Computed values

LAK on r²SCAN geometries run on amorphous gallium-zinc oxide (5:1 Ga:Zn), O atom (bonded to 3 Ga; 3.03 Å from the defect) at an O vacancy (charge 0; the missing O was bonded to 3 Ga; nearest metals Ga at 1.4 Å, Ga at 1.6 Å, Ga at 2.6 Å, Ga at 3.3 Å and Ga at 3.3 Å) (remark: such values missed their lab check; a learned potential made the glass; includes a lasting rearrangement of the glass) finished: ¹⁷O quadrupolar coupling constant C_Q = 2.62 MHz
LAK on r²SCAN geometries run on non-crystalline In–Ga–Zn oxide with [In]:[Ga]:[Zn] = 2:3:1, O atom (bonded to 1 In and 2 Ga; 3.61 Å from the defect) at an O vacancy holding one H (charge -1; as H on metal; the missing O was bonded to 2 In and 2 Ga; nearest metals Ga at 1.8 Å, In at 2.4 Å, Ga at 2.5 Å, In at 3.1 Å and In at 3.3 Å) (remark: such values missed their lab check; a learned potential made the glass; it may ionize in a larger cell; metals trap two of the electrons, and in HSE06 such forms are almost never as stable as charge +1) finished: ¹⁷O quadrupolar coupling constant C_Q = 5.11 MHz
LAK on r²SCAN geometries run on amorphous indium-zinc oxide (5:1 In:Zn), O atom (neighbours In at 2.01 Å (which has 6 O), In at 2.12 Å (6 O), In at 2.16 Å (5 O); 2.68 Å from the defect) at interstitial H (charge -1; as H on metal; nearest metals In at 1.8 Å, Zn at 1.9 Å, In at 2.8 Å, Zn at 2.9 Å and In at 2.9 Å) (remark: such values missed their lab check; a learned potential made the glass; usually not the lowest form at this charge) finished: ¹⁷O quadrupolar coupling constant C_Q = 2.84 MHz, asymmetry ηQ of the quadrupole coupling tensor = 0.57
LAK on r²SCAN geometries run on amorphous gallium-zinc oxide (1:1 Ga:Zn), O atom (bonded to 1 Ga and 3 Zn; 3.24 Å from the defect) at an O vacancy holding two H (charge 0; as two H on metals; the missing O was bonded to 2 Ga and 1 Zn; nearest metals Ga at 1.8 Å, Ga at 1.9 Å, Zn at 2.4 Å, Zn at 2.6 Å and Ga at 3.4 Å) (remark: such values missed their lab check; a learned potential made the glass; includes a lasting rearrangement of the glass) finished: ¹⁷O quadrupolar coupling constant C_Q = 1.57 MHz